DFT results

Crystal  Space group  Method  Result
ZrHf2C2  No. 166  r2SCAN meta-GGA  permittivity at 633 nm (ε1) 7.8; permittivity at 633 nm (ε2) 15
CuCoZr2  No. 11  r2SCAN meta-GGA  mean Bader charge (Zr) 1.38 e; mean Bader charge (Co) -1.51 e; mean Bader charge (Cu) -1.24 e
tetragonal YOF  -  r2SCAN + SOC  valence spin splitting 0.00 meV; valence spin splitting coefficient α 0.00 eV Å; conduction spin splitting 0.00 meV; conduction spin splitting coefficient α 0.00 eV Å
TaYb2NaO6  No. 31  r2SCAN meta-GGA  magnetisation 0.17 T